Computed values

Within HSE06 with spin–orbit coupling, electrons in MgZn2F6 (P42/mnm) is found to have a Seebeck coefficient at 900 K and a carrier concentration of 1e+18 cm⁻³ of -546 μV/K, a Seebeck coefficient at 900 K and a carrier concentration of 1e+19 cm⁻³ of -349 μV/K and a Seebeck coefficient at 900 K and a carrier concentration of 1e+20 cm⁻³ of -165 μV/K.
Within r2SCAN with spin–orbit coupling, electrons in Ag2CdSnTe3S (Cm) (remark: The undoped crystal's own electrons and holes change the coefficient by 10 μV/K or more up to 10¹⁸ per cm³ at 600 K and up to 10¹⁹ at 900 K, and the second set's often at heavier doping and lower temperature too. Those values hang on the gap, and on giving electrons and holes the same relaxation time. r2SCAN usually makes a gap too narrow. HSE06 gives these bands a gap of 0.57 eV) is found to have a Seebeck coefficient at 900 K and a carrier concentration of 1e+18 cm⁻³ of -97 μV/K, a Seebeck coefficient at 900 K and a carrier concentration of 1e+19 cm⁻³ of -160 μV/K and a Seebeck coefficient at 900 K and a carrier concentration of 1e+20 cm⁻³ of -140 μV/K.
Within r2SCAN with spin–orbit coupling, mobile holes (h⁺) in monoclinic Sr2AlSiP (P21/m) (remark: The undoped crystal's own electrons and holes change the coefficient by 10 μV/K or more up to 10¹⁸ per cm³ at 600 K and up to 10¹⁹ at 900 K, and the second set's often at heavier doping and lower temperature too. Those values hang on the gap, and on giving electrons and holes the same relaxation time. r2SCAN usually makes a gap too narrow. HSE06 gives these bands a gap of 0.73 eV) is found to have a Seebeck coefficient at 900 K and a carrier concentration of 1e+18 cm⁻³ of 75 μV/K, a Seebeck coefficient at 900 K and a carrier concentration of 1e+19 cm⁻³ of 198 μV/K, a Seebeck coefficient at 900 K and a carrier concentration of 1e+20 cm⁻³ of 190 μV/K and a Seebeck coefficient at 900 K and a carrier concentration of 1e+21 cm⁻³ of 60 μV/K.
Within HSE06 with spin–orbit coupling, conduction electrons in rhombohedral CaLaBiTe (R3m) is found to have a Seebeck coefficient at 900 K and a carrier concentration of 1e+18 cm⁻³ of -99 μV/K, a Seebeck coefficient at 900 K and a carrier concentration of 1e+19 cm⁻³ of -139 μV/K, a Seebeck coefficient at 900 K and a carrier concentration of 1e+20 cm⁻³ of -198 μV/K and a Seebeck coefficient at 900 K and a carrier concentration of 1e+21 cm⁻³ of -75 μV/K.
Conduction electrons in orthorhombic ZnSnP14 (Pnma) was studied in HSE06, where its Seebeck coefficient at 900 K and a carrier concentration of 1e+18 cm⁻³ equals -733 μV/K, its Seebeck coefficient at 900 K and a carrier concentration of 1e+19 cm⁻³ equals -535 μV/K, its Seebeck coefficient at 900 K and a carrier concentration of 1e+20 cm⁻³ equals -337 μV/K and its Seebeck coefficient at 900 K and a carrier concentration of 1e+21 cm⁻³ equals -146 μV/K.
Within HSE06 with spin–orbit coupling, mobile holes (h⁺) in rhombohedral ZnAlPSe (R3m) is found to have a Seebeck coefficient at 900 K and a carrier concentration of 1e+18 cm⁻³ of 703 μV/K, a Seebeck coefficient at 900 K and a carrier concentration of 1e+19 cm⁻³ of 506 μV/K, a Seebeck coefficient at 900 K and a carrier concentration of 1e+20 cm⁻³ of 313 μV/K and a Seebeck coefficient at 900 K and a carrier concentration of 1e+21 cm⁻³ of 147 μV/K.
Mobile holes (h⁺) in rhombohedral Rb6OBr4 (R-3c) was studied in HSE06 with spin–orbit coupling (remark: The holes are so heavy that they may hop rather than move in bands, which the calculation assumes), where its Seebeck coefficient at 900 K and a carrier concentration of 1e+18 cm⁻³ equals 822 μV/K, its Seebeck coefficient at 900 K and a carrier concentration of 1e+19 cm⁻³ equals 624 μV/K, its Seebeck coefficient at 900 K and a carrier concentration of 1e+20 cm⁻³ equals 425 μV/K and its Seebeck coefficient at 900 K and a carrier concentration of 1e+21 cm⁻³ equals 222 μV/K.
Conduction electrons in orthorhombic cadmium selenate (Pmn21) was studied in HSE06 with spin–orbit coupling, where its Seebeck coefficient at 900 K and a carrier concentration of 1e+18 cm⁻³ equals -505 μV/K, its Seebeck coefficient at 900 K and a carrier concentration of 1e+19 cm⁻³ equals -309 μV/K and its Seebeck coefficient at 900 K and a carrier concentration of 1e+20 cm⁻³ equals -132 μV/K.
Electrons in Ag2SO3 (P21/c) was studied in r2SCAN with spin–orbit coupling, where its Seebeck coefficient at 900 K and a carrier concentration of 1e+18 cm⁻³ equals -760 μV/K, its Seebeck coefficient at 900 K and a carrier concentration of 1e+19 cm⁻³ equals -562 μV/K, its Seebeck coefficient at 900 K and a carrier concentration of 1e+20 cm⁻³ equals -363 μV/K and its Seebeck coefficient at 900 K and a carrier concentration of 1e+21 cm⁻³ equals -164 μV/K.
Conduction electrons in monoclinic Sr2VN3 (C2/c) was studied in HSE06 with spin–orbit coupling, where its Seebeck coefficient at 900 K and a carrier concentration of 1e+18 cm⁻³ equals -663 μV/K, its Seebeck coefficient at 900 K and a carrier concentration of 1e+19 cm⁻³ equals -465 μV/K, its Seebeck coefficient at 900 K and a carrier concentration of 1e+20 cm⁻³ equals -271 μV/K and its Seebeck coefficient at 900 K and a carrier concentration of 1e+21 cm⁻³ equals -103 μV/K.
Mobile holes (h⁺) in orthorhombic Ca2CdP2 (Cmc21) was studied in r2SCAN with spin–orbit coupling, where its Seebeck coefficient at 900 K and a carrier concentration of 1e+18 cm⁻³ equals 648 μV/K, its Seebeck coefficient at 900 K and a carrier concentration of 1e+19 cm⁻³ equals 451 μV/K, its Seebeck coefficient at 900 K and a carrier concentration of 1e+20 cm⁻³ equals 268 μV/K and its Seebeck coefficient at 900 K and a carrier concentration of 1e+21 cm⁻³ equals 131 μV/K.
Within r2SCAN with spin–orbit coupling, electrons in Cs2Pt3Se4 (Fmmm) is found to have a Seebeck coefficient at 900 K and a carrier concentration of 1e+18 cm⁻³ of -748 μV/K, a Seebeck coefficient at 900 K and a carrier concentration of 1e+19 cm⁻³ of -552 μV/K, a Seebeck coefficient at 900 K and a carrier concentration of 1e+20 cm⁻³ of -354 μV/K and a Seebeck coefficient at 900 K and a carrier concentration of 1e+21 cm⁻³ of -156 μV/K.
Within HSE06 with spin–orbit coupling, electrons in Li2P2S6 (C2/m) is found to have a Seebeck coefficient at 900 K and a carrier concentration of 1e+18 cm⁻³ of -717 μV/K, a Seebeck coefficient at 900 K and a carrier concentration of 1e+19 cm⁻³ of -519 μV/K, a Seebeck coefficient at 900 K and a carrier concentration of 1e+20 cm⁻³ of -323 μV/K and a Seebeck coefficient at 900 K and a carrier concentration of 1e+21 cm⁻³ of -140 μV/K.
Mobile holes (h⁺) in monoclinic calcium tetrafluoroborate (C2/m) was studied in r2SCAN with spin–orbit coupling (remark: The holes are so heavy that they may hop rather than move in bands, which the calculation assumes), where its Seebeck coefficient at 900 K and a carrier concentration of 1e+18 cm⁻³ equals 912 μV/K, its Seebeck coefficient at 900 K and a carrier concentration of 1e+19 cm⁻³ equals 714 μV/K, its Seebeck coefficient at 900 K and a carrier concentration of 1e+20 cm⁻³ equals 516 μV/K and its Seebeck coefficient at 900 K and a carrier concentration of 1e+21 cm⁻³ equals 317 μV/K.
Mobile holes (h⁺) in orthorhombic CsLaZnTe3 (Cmcm) was studied in HSE06 with spin–orbit coupling, where its Seebeck coefficient at 900 K and a carrier concentration of 1e+18 cm⁻³ equals 644 μV/K, its Seebeck coefficient at 900 K and a carrier concentration of 1e+19 cm⁻³ equals 447 μV/K, its Seebeck coefficient at 900 K and a carrier concentration of 1e+20 cm⁻³ equals 256 μV/K and its Seebeck coefficient at 900 K and a carrier concentration of 1e+21 cm⁻³ equals 98 μV/K.
Within HSE06 with spin–orbit coupling, holes in BaPdF4 (I4/mcm) (remark: The holes are so heavy that they may hop rather than move in bands, which the calculation assumes) is found to have a Seebeck coefficient at 900 K and a carrier concentration of 1e+18 cm⁻³ of 846 μV/K, a Seebeck coefficient at 900 K and a carrier concentration of 1e+19 cm⁻³ of 647 μV/K, a Seebeck coefficient at 900 K and a carrier concentration of 1e+20 cm⁻³ of 449 μV/K and a Seebeck coefficient at 900 K and a carrier concentration of 1e+21 cm⁻³ of 247 μV/K.
Within r2SCAN with spin–orbit coupling, electrons in C26H32N4O8Zn (P-1) is found to have a Seebeck coefficient at 900 K and a carrier concentration of 1e+18 cm⁻³ of -742 μV/K, a Seebeck coefficient at 900 K and a carrier concentration of 1e+19 cm⁻³ of -544 μV/K, a Seebeck coefficient at 900 K and a carrier concentration of 1e+20 cm⁻³ of -345 μV/K and a Seebeck coefficient at 900 K and a carrier concentration of 1e+21 cm⁻³ of -138 μV/K.
Within HSE06 with spin–orbit coupling, conduction electrons in 1T-tin(IV) selenide (P-3m1) is found to have a Seebeck coefficient at 900 K and a carrier concentration of 1e+18 cm⁻³ of -644 μV/K, a Seebeck coefficient at 900 K and a carrier concentration of 1e+19 cm⁻³ of -465 μV/K, a Seebeck coefficient at 900 K and a carrier concentration of 1e+20 cm⁻³ of -270 μV/K and a Seebeck coefficient at 900 K and a carrier concentration of 1e+21 cm⁻³ of -98 μV/K.
Mobile holes (h⁺) in melilite-type Na2ZnV2O7 was studied in HSE06 with spin–orbit coupling, where its Seebeck coefficient at 900 K and a carrier concentration of 1e+18 cm⁻³ equals 800 μV/K, its Seebeck coefficient at 900 K and a carrier concentration of 1e+19 cm⁻³ equals 602 μV/K, its Seebeck coefficient at 900 K and a carrier concentration of 1e+20 cm⁻³ equals 403 μV/K and its Seebeck coefficient at 900 K and a carrier concentration of 1e+21 cm⁻³ equals 208 μV/K.
Within HSE06 with spin–orbit coupling, mobile holes (h⁺) in orthorhombic barium perchlorate (Fddd) (remark: The holes are so heavy that they may hop rather than move in bands, which the calculation assumes) is found to have a Seebeck coefficient at 900 K and a carrier concentration of 1e+18 cm⁻³ of 870 μV/K, a Seebeck coefficient at 900 K and a carrier concentration of 1e+19 cm⁻³ of 672 μV/K, a Seebeck coefficient at 900 K and a carrier concentration of 1e+20 cm⁻³ of 473 μV/K and a Seebeck coefficient at 900 K and a carrier concentration of 1e+21 cm⁻³ of 274 μV/K.
Within r2SCAN with spin–orbit coupling, conduction electrons in paratellurite (tellurium dioxide) is found to have a Seebeck coefficient at 900 K and a carrier concentration of 1e+18 cm⁻³ of -776 μV/K, a Seebeck coefficient at 900 K and a carrier concentration of 1e+19 cm⁻³ of -578 μV/K, a Seebeck coefficient at 900 K and a carrier concentration of 1e+20 cm⁻³ of -379 μV/K and a Seebeck coefficient at 900 K and a carrier concentration of 1e+21 cm⁻³ of -184 μV/K.
Mobile holes (h⁺) in orthorhombic SrCu2GeSe4 (Ama2) was studied in r2SCAN with spin–orbit coupling (remark: The undoped crystal's own electrons and holes change the coefficient by 10 μV/K or more up to 10¹⁹ per cm³ at 900 K, and the second set's often at heavier doping and lower temperature too. Those values hang on the gap, and on giving electrons and holes the same relaxation time. r2SCAN usually makes a gap too narrow. HSE06 gives these bands a gap of 1.70 eV), where its Seebeck coefficient at 900 K and a carrier concentration of 1e+18 cm⁻³ equals 218 μV/K, its Seebeck coefficient at 900 K and a carrier concentration of 1e+19 cm⁻³ equals 500 μV/K, its Seebeck coefficient at 900 K and a carrier concentration of 1e+20 cm⁻³ equals 317 μV/K and its Seebeck coefficient at 900 K and a carrier concentration of 1e+21 cm⁻³ equals 138 μV/K.
Conduction electrons in orthorhombic InAlS3 (Cmc21) was studied in HSE06 with spin–orbit coupling, where its Seebeck coefficient at 900 K and a carrier concentration of 1e+18 cm⁻³ equals -646 μV/K, its Seebeck coefficient at 900 K and a carrier concentration of 1e+19 cm⁻³ equals -449 μV/K, its Seebeck coefficient at 900 K and a carrier concentration of 1e+20 cm⁻³ equals -259 μV/K and its Seebeck coefficient at 900 K and a carrier concentration of 1e+21 cm⁻³ equals -116 μV/K.
Conduction electrons in tetragonal RuAl2 (I4/mmm) was studied in r2SCAN with spin–orbit coupling (remark: The undoped crystal's own electrons and holes change the coefficient by 10 μV/K or more up to 10²⁰ per cm³ at 300 K, up to 10²¹ at 600 K and up to 10²¹ at 900 K, and the second set's often at heavier doping and lower temperature too. Those values, of which some even have their sign reversed, hang on the overlap, and on giving electrons and holes the same relaxation time. HSE06 gives these bands a gap of 0.45 eV), where its Seebeck coefficient at 900 K and a carrier concentration of 1e+18 cm⁻³ equals 63 μV/K, its Seebeck coefficient at 900 K and a carrier concentration of 1e+19 cm⁻³ equals 60 μV/K, its Seebeck coefficient at 900 K and a carrier concentration of 1e+20 cm⁻³ equals 33 μV/K and its Seebeck coefficient at 900 K and a carrier concentration of 1e+21 cm⁻³ equals -139 μV/K.
Conduction electrons in triclinic SrCaAs2O7 (P-1) was studied in r2SCAN with spin–orbit coupling, where its Seebeck coefficient at 900 K and a carrier concentration of 1e+18 cm⁻³ equals -547 μV/K, its Seebeck coefficient at 900 K and a carrier concentration of 1e+19 cm⁻³ equals -350 μV/K and its Seebeck coefficient at 900 K and a carrier concentration of 1e+20 cm⁻³ equals -166 μV/K.
Within HSE06 with spin–orbit coupling, mobile holes (h⁺) in 19H-silicon carbide is found to have a Seebeck coefficient at 900 K and a carrier concentration of 1e+18 cm⁻³ of 746 μV/K, a Seebeck coefficient at 900 K and a carrier concentration of 1e+19 cm⁻³ of 548 μV/K, a Seebeck coefficient at 900 K and a carrier concentration of 1e+20 cm⁻³ of 350 μV/K and a Seebeck coefficient at 900 K and a carrier concentration of 1e+21 cm⁻³ of 160 μV/K.
Mobile holes (h⁺) in tetragonal CdBe4Te5 (I-4m2) was studied in r2SCAN with spin–orbit coupling, where its Seebeck coefficient at 900 K and a carrier concentration of 1e+18 cm⁻³ equals 620 μV/K, its Seebeck coefficient at 900 K and a carrier concentration of 1e+19 cm⁻³ equals 423 μV/K, its Seebeck coefficient at 900 K and a carrier concentration of 1e+20 cm⁻³ equals 238 μV/K and its Seebeck coefficient at 900 K and a carrier concentration of 1e+21 cm⁻³ equals 97 μV/K.
Electrons in CsNbN2 (Fd-3m) was studied in r2SCAN with spin–orbit coupling, where its Seebeck coefficient at 900 K and a carrier concentration of 1e+18 cm⁻³ equals -614 μV/K, its Seebeck coefficient at 900 K and a carrier concentration of 1e+19 cm⁻³ equals -417 μV/K, its Seebeck coefficient at 900 K and a carrier concentration of 1e+20 cm⁻³ equals -232 μV/K and its Seebeck coefficient at 900 K and a carrier concentration of 1e+21 cm⁻³ equals -115 μV/K.
Conduction electrons in trigonal ZrP2O6F2 (P-3m1) was studied in HSE06 with spin–orbit coupling, where its Seebeck coefficient at 900 K and a carrier concentration of 1e+18 cm⁻³ equals -701 μV/K, its Seebeck coefficient at 900 K and a carrier concentration of 1e+19 cm⁻³ equals -503 μV/K, its Seebeck coefficient at 900 K and a carrier concentration of 1e+20 cm⁻³ equals -306 μV/K and its Seebeck coefficient at 900 K and a carrier concentration of 1e+21 cm⁻³ equals -131 μV/K.
Mobile holes (h⁺) in orthorhombic perovskite BTO was studied in r2SCAN with spin–orbit coupling, where its Seebeck coefficient at 900 K and a carrier concentration of 1e+18 cm⁻³ equals 830 μV/K, its Seebeck coefficient at 900 K and a carrier concentration of 1e+19 cm⁻³ equals 632 μV/K, its Seebeck coefficient at 900 K and a carrier concentration of 1e+20 cm⁻³ equals 434 μV/K and its Seebeck coefficient at 900 K and a carrier concentration of 1e+21 cm⁻³ equals 239 μV/K.
Mobile holes (h⁺) in tetragonal ThAl4C4 (I4/m) was studied in HSE06 with spin–orbit coupling, where its Seebeck coefficient at 900 K and a carrier concentration of 1e+18 cm⁻³ equals -86 μV/K, its Seebeck coefficient at 900 K and a carrier concentration of 1e+19 cm⁻³ equals -15 μV/K, its Seebeck coefficient at 900 K and a carrier concentration of 1e+20 cm⁻³ equals 270 μV/K and its Seebeck coefficient at 900 K and a carrier concentration of 1e+21 cm⁻³ equals 156 μV/K.
Within HSE06 with spin–orbit coupling, electrons in InAl2As3 (Cc) is found to have a Seebeck coefficient at 900 K and a carrier concentration of 1e+18 cm⁻³ of -616 μV/K, a Seebeck coefficient at 900 K and a carrier concentration of 1e+19 cm⁻³ of -420 μV/K, a Seebeck coefficient at 900 K and a carrier concentration of 1e+20 cm⁻³ of -237 μV/K and a Seebeck coefficient at 900 K and a carrier concentration of 1e+21 cm⁻³ of -109 μV/K.